Calculated properties

N_O in low-density a-InGaZnO4 (5.53 g/cm³) by DD-PBE0 (remark: a learned potential made the glass; not checked against measurements, and a related check on crystals missed; a single hole may be bound too weakly) → standard deviation over sites of the transition level (+1/0) 0.60 eV, standard deviation over sites of the transition level (0/-1) 0.28 eV, standard deviation over sites of the transition level above valence band (+1/0) 0.63 eV, standard deviation over sites of the transition level above valence band (0/-1) 0.31 eV
amorphous SiO2 with a methylated surface, used as a model of SiOCH, having 2.8 Si-CH3 and 1.4 OH per square nanometer, reaction [C2H3O2]* + Ru(dmpd)2 → dmpd* + [C2H3O2]Ru(dmpd) (Ru(dmpd)2 = bis(2,4-dimethylpentadienyl)ruthenium) at a full inhibitor layer of acetic acid (bound by AcOH + OH* → C2H3O2* + H2O; 0.7 per nm²), surface cell area 1.45 nm², p = 10 Pa by transition-state theory on ωB97M-V//r²SCAN+rVV10 (remark: not checked against measurements; a higher saddle may lie on the way; a spectator ligand has slipped on or left its metal; from a constrained structure, not a true saddle; one patch of a glass that a learned potential made; the slab may have a lower form; with estimated vibrations) → log10 of the rate constant of the reaction from the adsorbed state in s⁻¹ (250 °C) -22.8